Within r2SCAN, C11b molybdenum digermanide (r2SCAN structure) is found to have a (ρ₀λ)_a, constant mean free path of 65.0 ×10⁻¹⁶ Ω m², a product of bulk resistivity and electron mean free path for current along c, with constant mean free path of 43.6 ×10⁻¹⁶ Ω m² and a ρ×λ figure of merit (constant mean free path, from the isotropic average of the conductivity tensor) of 55.9 ×10⁻¹⁶ Ω m².
NH<sub>2</sub>NH adsorbed on the Ir(111) surface precovered with 11.6 × 10^14 F atoms/cm² (1.03 nm² cell) was studied in optB88-vdW//rev-vdW-DF2 (remark: the same calculation in rev-vdW-DF2 missed its lab check on clean surfaces), where its formation energy w.r.t. NH<sub>3</sub>(g) + H<sub>2</sub>(g) equals -1.25 eV and its adsorption energy penalty vs. the clean surface (positive = weaker binding) equals -1.66 eV.
Within PBEsol ΔSCF on r²SCAN+rVV10 geometries, a C atom (bonded to H, O and C) of intact adsorbed benzaldehyde on OH-terminated m-HfO<sub>2</sub>(-111) (terminal OH: 2.3 nm⁻², bridging OH: 2.3 nm⁻²) (coverage 0.76 per nm²) (remark: not checked against measurements; less sure, as electrons probably drifted into a level that the hole pulls down) is found to have a core-level C 1s binding-energy shift (relative to C bonded to H, O and C in gaseous benzaldehyde) of -0.12 eV.
gaseous HOCO (name: hydroxyformyl radical) was studied in B2GP-PLYP-D3(BJ)//ωB97X-D3(BJ), where its adiabatic ionization energy (AIE) equals 7.98 eV and its EA_adiab equals 1.39 eV.
Within transition-state theory on r²SCAN+rVV10, the reaction NH2* + Hacac → acac* + NH3 (Hacac = acetylacetone (enol)) on a-Si<sub>3</sub>N<sub>4</sub> with 4.3 NH<sub>2</sub>/nm² and 4.3 NH/nm² (1.16 nm² cell, gas at 10 Pa) (remark: this method missed its lab check on sticking probabilities; a higher saddle may lie on the way; an upper limit; its edge-sharing tetrahedra may be unusually reactive; one patch of a glass that a learned potential made; the slab has a lower form) is found to have an Arrhenius activation energy E<sub>a</sub> with the adsorbed state as initial state, T = 250 °C of 0.83 eV, a log10 of the frequency factor for reaction of the adsorbed molecule in s⁻¹ at 250 °C of 11.6, a log10 of the surface reaction rate constant relative to the adsorbed state, k in s⁻¹, T = 250 °C of 3.6 and a lg of the reactive collision probability at the surface at 250 °C of -8.0.
Within HSE06 (partly with r²SCAN force constants) + T-matrix and Boltzmann transport, a silicon substitutional on boron in c-boron nitride (charge +1, no free-carrier scattering, 1e20 defects/cm³) (remark: the same calculation in r2SCAN missed its lab check on dopants that give free carriers; the defect's scattering is probably a little low) is found to have a 300 K lattice thermal conductivity with phonon MFPs boundary-limited to 20 nm of 60.2 W/m·K, a 300 K lattice thermal conductivity with phonon MFPs boundary-limited to 100 nm of 159 W/m·K and a 300 K lattice thermal conductivity with phonon MFPs boundary-limited to 1000 nm of 331 W/m·K.
the Cd + In system (two neutral atoms in free space) (lowest electronic state found, classical scattering by the repulsive part of the potential, by centre-of-mass energy) was studied in scalar-relativistic MP2 (remark: not checked against measurements; less sure, as one determinant describes the pair poorly), where its transport cross section at 300 eV equals 3.55 Å².
Within r²SCAN+rVV10 with HSE06 band edges, a silicon substitutional on zinc in zinc telluride (ZnTe) (remark: a charge may not be stable; spin-orbit coupling matters here, and is left out) is found to have a (0/2−) thermodynamic transition level above the valence band edge of 2.21 eV and a (0/2−) thermodynamic transition level below the conduction band edge of 0.11 eV.